r²SCAN+rVV10 predicts that Mg4ZnO5 (I4/m, no. 87) has a net magnetization of 0.00 μB per atom. r²SCAN predicts that V6MnGe (Pm-3) has a calculated VBM–CBM gap of 0.00 eV. r²SCAN+D4 predicts that hexagonal Bi2Ge2Te5 has a density of 7.08 g/cm³ and a ΔE vs. competing phases of 43 meV/atom. As measured, Bi2Ge2Te5 (P-3m1) has a density of 7.28 g/cm³ (trigonal, 87 K, calculated from lattice parameters). r²SCAN predicts that half-Heusler hafnium nickel stannide (F-43m, no. 216) has a formation energy per atom of -0.69 eV per atom. G0W0@r²SCAN predicts that Co2SbTe2 (P63/mmc, no. 194) has a G0W0 quasiparticle lifetime of electrons 2 eV above the Fermi level of 5.0 fs, a G0W0 electron inelastic mean free path at 2 eV of 2.3 nm, a G0W0 electron inelastic mean free path at 5 eV of 2.2 nm, a G0W0 hole lifetime at 2 eV of 2.6 fs and a hot-hole inelastic mean free path λh at 2 eV from one-shot GW of 0.5 nm. the Boltzmann equation for a metal (r²SCAN, scaled by Ziman's formula, with PBEsol's spin-orbit correction) gives La2Pd6Sb (R-3m, no. 166) (spin-orbit: if heavy) a r2SCAN Ziman electron-phonon resistivity at 77 K, SOC-corrected where applicable of 12.04 micro-ohm cm. Boltzmann equation in r²SCAN gives Cr4SiSe8 (F-43m, no. 216) (remark: without scattering by spins) a lattice thermal conductivity anisotropy ratio κ_max/κ_min at room temperature (BTE, r2SCAN) of 1.00, a r2SCAN BTE phonon thermal conductivity κph in the direction of poorest heat conduction at room temperature of 7.69 W m⁻¹ K⁻¹ and an isotropic average of the lattice thermal conductivity at room temperature at the r2SCAN level of 7.69 W m⁻¹ K⁻¹. HSE predicts that Mg2ZnS3 (Cc, no. 9) has a net magnetization of 0.00 μB per atom. r²SCAN predicts that zircon-type erbium vanadate has a r2SCAN Boltzmann-transport lattice thermal conductivity κl along the best-conducting direction at room temperature of 8.98 W m⁻¹ K⁻¹ and a r2SCAN isotope effect P = (κ_pure − κ_nat)/κ_nat on the lattice thermal conductivity at room temperature of 0.3 %. G0W0 with spin-orbit coupling predicts that MgCdZn2S4 (I-42m, no. 121) has a calculated VBM–CBM gap of 3.70 eV. r²SCAN gives the (01-18) surface plane of Y2Zr2N3 (R-3m, no. 166) a workfunction of 2.69 eV. r²SCAN+rVV10 predicts that the (10-17) surface plane of strontium nitride iodide (R-3m, no. 166) has a γ_surf of 0.51 J m-2. strained cells' levels (r²SCAN, without spin-orbit coupling) predicts that Zn5In2Te8 (I-4m2) has a conduction-band deformation potential of 3.1 eV. r²SCAN predicts that ScTi (P-6m2, no. 187) has a spin polarization P of the electric current (P < 0 for minority spin) of 0.00 %, a smallest principal value of the plasma frequency tensor of 2.50 eV, a maximum directional plasma frequency ωp,max of 2.60 eV, a ρλ of 17.7 10⁻¹⁶ Ω m², a resistivity times electron mean free path along the axis where the product is smallest of 14.7 10⁻¹⁶ Ω m² and a ρλ along the worst axis of 19.7 10⁻¹⁶ Ω m². HSE predicts that cadmium(II) oxide (P63/mmc, no. 194) has a net magnetization of 0.00 μB per atom. HSE gives antimony(III) selenide (P21/c, no. 14) a calculated VBM–CBM gap of 1.46 eV. When Sb2Se3 (orthorhombic, Pnma) is measured, the band gap is 1.2 eV. Meep, on r²SCAN predicts that Mg8Au6Al (R-3) has a dense-line contrast of the mask of 94.8 % and a mask's best-focus shift between two pitches of 17.3 nm. derived from AMSET without the carriers' screening of phonons (r²SCAN's bands fitted to HSE06's, with spin-orbit coupling), and from the phonons' Boltzmann equation (r²SCAN+rVV10) gives FeAsTe (P21/c) a peak n-type ZT at room temperature with the calculated lattice thermal conductivity of 0.079. r²SCAN gives the (111) surface plane of PrNi2As2 (P4/nmm, no. 129) (no spin) a γ_surf of 1.09 J m-2. r²SCAN gives TiV2C3 (P-3m1, no. 164) (spin-orbit: if heavy) a line resistivity at 8 nm linewidth and 300 K (square cross-section, r2SCAN with any spin-orbit coupling correction) of 61.0 micro-ohm cm. G0W0@r²SCAN gives IrBi2 (Pnnm) (start: r²SCAN) a G0W0 quasiparticle lifetime of electrons 2 eV above the Fermi level of 11.4 fs, a G0W0 electron inelastic mean free path at 2 eV of 7.6 nm, a G0W0 hole lifetime at 2 eV of 6.8 fs, a hot-hole inelastic mean free path λh at 2 eV from one-shot GW of 1.5 nm and a G0W0 electron inelastic mean free path at 5 eV of 1.6 nm. Meep, on r²SCAN with the gap of HSE06 predicts that InRuO4 (P21/c) has a WGP extinction ratio at 365 nm of 16.8 dB and a transmittance of the wire-grid polariser at a wavelength of 365 nm of 72 %. r²SCAN predicts that TbAu2Si2 (I4/mmm, no. 139) (remark: 4f levels left out) has a calculated VBM–CBM gap of 0.00 eV. phonons alone in r²SCAN, at 300 K gives ScMg8 (I4/mmm, no. 139) a r2SCAN electron mean free path at room temperature, including any spin-orbit correction of 14.7 nm and a ρph(300 K) from r2SCAN with any SOC correction of 11.28 micro-ohm cm. r²SCAN predicts that strontium metasilicate (R-3m, no. 166) has a density of 5.09 g/cm³, a ΔE vs. competing phases of 209 meV/atom and an E_coh of 6.06 eV per atom. Experimentally, SrSiO3 (monoclinic, C2/c) has a density of 3.65 g/cm³. r²SCAN+rVV10 predicts that Cd4BeTe5 (Imm2, no. 44) has a calculated direct band gap of 1.45 eV. r²SCAN predicts that InHf4N3 (R3m) has a formation energy per atom of -1.50 eV per atom. r²SCAN gives Rb3AuGe4 (Pmmn, no. 59) a density of 4.64 g/cm³, a ΔE vs. competing phases of -46 meV/atom and an E_coh of 2.96 eV per atom. r²SCAN predicts that the (110) surface plane of SrPd2Au4 (I4/mmm, no. 139) has a γ_surf of 0.98 J m-2. r²SCAN+U+rVV10 gives Ba2TiOF6 (Cc, no. 9) a density of 4.98 g/cm³ and a ΔE vs. competing phases of 5 meV/atom. HSE predicts that KPbIO6 (P312, no. 149) has a formation energy per atom of -0.70 eV per atom. r²SCAN+rVV10 gives Hf3Ir (I-42m) a bulk modulus B0 of 146 GPa.